DFT results

fully H-covered Si(111) (one terminal H per top Si), surface Si atom (bonded to 3 Si, and to F of the adsorbate; 0.1 Å below the adsorbate-free surface's top heavy atom) beside reacted XeF2 (split into Xe (with no bond to the surface), F (on Si) and HF (with H from the slab, with no bond to the surface)), at a coverage of 0.87/nm² / HSE06 ΔSCF on r²SCAN+rVV10 geometries (remark: its lab check passed, but had no case like this; other products may be lower) / binding energy E_b of the silicon 2p3/2 level with respect to the vacuum level of the surface without adsorbates (calibrated to one measured line): 105.29 eV / Si 2p3/2 core-level shift with respect to the substrate line: 1.23 eV
clean NiSi(010) (Pnma setting, b the shortest axis), Si atom (bonded to 3 C and N) of intact adsorbed SiMe3(NMe2), at a coverage of 0.89/nm² / PBEsol ΔSCF on r²SCAN+rVV10 geometries (remark: its lab check passed, but had no case like this; the thin slab distorts; the surface is metastable, as it has a lower form; the hole is probably overscreened in this small cell) / E_B(Si 2p3/2) (E_F = 0, calibrated to one experimental line): 101.66 eV / Si 2p3/2 core-level shift with respect to the substrate line: 1.89 eV
OH-terminated α-cristobalite SiO₂(101) bearing 4.9 single Si–OH groups per square nanometer, Si atom (in C6H16NSi; bonded to N and 2 C, and to O of the surface) of the adsorbed product of the step O-H* + SiMe3(NEt2) → O-SiMe2(NEt2)* + CH4, at a coverage of 0.61/nm² / HSE06 ΔSCF on r²SCAN+rVV10 geometries (remark: its lab check passed, but had no case like this; the product may have lower forms) / binding energy E_b of the silicon 2p3/2 level with respect to the vacuum level of the surface without adsorbates (calibrated to one measured line): 106.96 eV / Si 2p3/2 core-level shift with respect to the substrate line: -1.73 eV